Co-Al compound CoAl₃ (#136), (100) surface plane, 9.3 Å slab by r²SCAN -> electron work function 4.30 eV
Hf2NbTe6, sheet by PBEsol -> electron work function 4.62 eV
platinum boride (Pt₂B) (#194), palladium replacing platinum, site fraction 1/16 by r²SCAN -> substitution energy E_sub -0.08 eV
CoCrAs2 (Pmn21), (100) surface, 3.5 Å film by HSEsol -> electron work function 4.95 eV
cobalt gallium germanide (Co₄Ga₃Ge) (#123), (110) surface plane, 4.0 Å slab by PBEsol+DMFT -> largest long-lived d-shell local moment in the paramagnetic state 0.767 μB, largest instantaneous d-electron local moment 1.522 μB, quasiparticle mass renormalization 2.302
cesium silver chloride (Cs₂AgCl₃) (#62), neutral missing chlorine atom (site 1 of 3), 48-atom simulation cell, with respect to the elemental phases by PBEsol -> E_f 3.64 eV
scandium bismuth oxide (Sc₂BiO₂) (#139), (101) surface plane, 3.5 Å slab by WC (remark: doubtful) -> electron work function 3.46 eV
Ca-La-Cu compound CaLa₂Cu₃ (#123) by PET-OMat-S (machine-learned potential) -> bulk modulus B0 45 GPa
BaAg2Bi2 (P-1), Pb substituting for Ag (6-fold site), 1 in 12 by r²SCAN -> substitution energy E_sub 0.42 eV
Bi₂GeZr₆ (#189) by PBEsol (remark: without LO-TO splitting) -> maximum zone-center phonon frequency (no LO-TO splitting) 282 cm⁻¹
rubidium manganese iodide (RbMnI₃) (#194), cobalt replacing manganese, site fraction 1/6 by HSE06 -> calculated E_LUMO − E_HOMO 2.890 eV, total magnetic moment per cell 2 μB, maximum local spin moment 4.527 μB
Co2PtNi (I4/mmm) by r2SCAN+rVV10 (remark: doubtful: it includes the strain energy of another functional's geometry) -> enthalpy of formation -0.10 eV/atom